crystal  symmetry  theory  lattice constant a [Å]  lattice constant c [Å]
SnZr2  P63/mmc  r2SCAN meta-GGA  5.062  5.972